Calculated properties

r²SCAN with semicore states gives a Ga atom (bonded to 5 O at 1.83 to 2.34 Å) in non-crystalline In–Ga–Zn oxide with [In]:[Ga]:[Zn] = 1:3:2 (pristine, quenched model 4) (remark: such values missed their lab check; a learned potential made the glass) a quadrupole coupling C_Q of ⁷¹Ga of 23.9 MHz.
r2SCAN gives a Ga atom (bonded to 6 O; 3.51 Å from the defect) at an O vacancy holding one H (charge -1; as H on metal; the missing O was bonded to 1 In, 1 Ga and 1 Zn; nearest metals Ga at 1.8 Å, Zn at 2.1 Å, In at 2.6 Å, Zn at 2.7 Å and Zn at 3.3 Å) in a-InGaZnO4 (remark: such values missed their lab check; a learned potential made the glass; it may ionize in a larger cell; metals trap two of the electrons, and in HSE06 such forms are almost never as stable as charge +1; includes a lasting rearrangement of the glass) a quadrupole coupling C_Q of ⁷¹Ga of 17.1 MHz and a field-gradient asymmetry η of 0.54.
r2SCAN predicts that a Ga atom (bonded to 4 O; 3.65 Å from the defect) at an O vacancy holding two H (charge 0; as two H on metals; the missing O was bonded to 2 In and 1 Ga; nearest metals Ga at 1.9 Å, In at 2.1 Å, In at 2.2 Å, Ga at 3.6 Å and In at 3.7 Å) in amorphous In-Ga oxide (In:Ga = 1:1) (remark: such values missed their lab check; a learned potential made the glass) has a quadrupole coupling C_Q of ⁷¹Ga of -18.0 MHz and a field-gradient asymmetry η of 0.55.
r2SCAN gives a Ga atom (bonded to 6 O; 3.88 Å from the defect) at an O vacancy holding one H (charge -1; as H on metal; the missing O was bonded to 3 Ga; nearest metals Ga at 1.6 Å, Ga at 1.6 Å, Ga at 2.1 Å, Ga at 3.3 Å and Ga at 3.4 Å) in a-Ga2O3 (remark: such values missed their lab check; a learned potential made the glass; metals trap two of the electrons, and in HSE06 such forms are almost never as stable as charge +1) a quadrupole coupling C_Q of ⁷¹Ga of -12.7 MHz and a field-gradient asymmetry η of 0.34.
r2SCAN predicts that a Ga atom (bonded to 4 O; to 5 O without the defect; 3.65 Å from the defect) at interstitial H (charge -1; as a hydroxyl; nearest metals Ga at 2.4 Å, In at 2.5 Å, Ga at 2.8 Å, Ga at 2.9 Å and In at 3.0 Å) in non-crystalline In–Ga–Zn oxide with [In]:[Ga]:[Zn] = 1:2:1 (remark: such values missed their lab check; a learned potential made the glass; it may ionize in a larger cell; metals trap two of the electrons, and in HSE06 such forms are almost never as stable as charge +1; includes a lasting rearrangement of the glass) has a quadrupole coupling C_Q of ⁷¹Ga of -20.0 MHz and a field-gradient asymmetry η of 0.53.